First-principles data

We ran RPBE on magnesium cluster containing 3 atoms, supported on cobalt(0001) (energetically preferred 3D or upright adsorption geometry) (remark: the program warned about an electronic state) and found that its shortest Mg-Mg bond length in the cluster is 3.05 Å, its min. distance to a surface cobalt atom is 2.65 Å, its net Bader charge of the cluster is 1.07 e, its net spin magnetisation of the cluster by Hirshfeld partitioning is 0.1 μ_B and its adhesion energy relative to the free cluster frozen in its supported geometry (positive = bound) is 2.07 eV.

When Mg_5 cluster on hydroxylated α-Al2O3(0001) with 15.3 bridging OH groups per nm² (energetically preferred 3D or upright adsorption geometry) is calculated with r2SCAN+rVV10, the shortest Mg-Mg bond length in the cluster is 2.84 Å, the min. distance to a surface oxygen atom is 2.10 Å, the net Bader charge of the cluster is 0.37 e, the net spin magnetisation of the cluster by Hirshfeld partitioning is 0.1 μ_B and the adhesion energy relative to the free cluster frozen in its supported geometry (positive = bound) is 2.65 eV.

We ran r2SCAN+rVV10 on a 3-atom Mg cluster on Si(111), with one CH3 on each top Si atom (lowest flat-lying form) and found that its shortest Mg-Mg bond length in the cluster is 3.23 Å, its min. distance to a surface hydrogen atom is 3.36 Å, its net Bader charge of the cluster is 0.12 e, its net spin magnetisation of the cluster by Hirshfeld partitioning is 0.0 μ_B and its adhesion energy relative to the free cluster frozen in its supported geometry (positive = bound) is 0.39 eV.

We ran r2SCAN+rVV10 on a 5-atom Mg cluster on the β-Si3N4(10-10) surface with NH2 and NH groups at 4.5 and 4.5 per nm², respectively (energetically preferred 3D or upright adsorption geometry) and found that its shortest Mg-Mg bond length in the cluster is 2.84 Å, its min. distance to a surface nitrogen atom is 2.17 Å, its net spin magnetisation of the cluster by Hirshfeld partitioning is 0.0 μ_B and its adhesion energy relative to the free cluster frozen in its supported geometry (positive = bound) is 2.55 eV.

When magnesium cluster (n = 4) on a bare WC(0001) substrate with an tungsten-terminated surface (most stable flat-lying geometry) is calculated with r2SCAN+rVV10, the shortest Mg-Mg bond length in the cluster is 2.89 Å, the min. distance to a surface tungsten atom is 2.82 Å, the net Bader charge of the cluster is 4.00 e, the net spin magnetisation of the cluster by Hirshfeld partitioning is 0.0 μ_B and the adhesion energy relative to the free cluster frozen in its supported geometry (positive = bound) is 7.87 eV.

When a 2-atom Mg cluster on Al(111) (lowest flat-lying form) is calculated with r2SCAN+rVV10, the shortest Mg-Mg bond length in the cluster is 2.99 Å, the min. distance to a surface aluminum atom is 2.86 Å, the net spin magnetisation of the cluster by Hirshfeld partitioning is 0.0 μ_B and the adhesion energy relative to the free cluster frozen in its supported geometry (positive = bound) is 2.72 eV.